- hexagonal SiC (space group P6_3/mmc): r2SCAN DOS within ~0.2 eV of EF 0.091 states/eV per atom
- orthorhombic Sr2CuO3 (strontium copper oxide) (space group Immm): revTPSS DOS within ~0.2 eV of EF 0.118 states/eV per atom
- cubic YScFe4 intermetallic (space group F-43m): PBEsol DOS within ~0.2 eV of EF 0.812 states/eV per atom, spin polarization near the Fermi level 11.92 %, largest on-site spin moment 1.640 Bohr magnetons
- ZrTaCSi (space group R3m), at 3 GPa: PBEsol DOS within ~0.2 eV of EF 0.614 states/eV per atom, avg. Fermi velocity vF 4.219 10⁵ m/s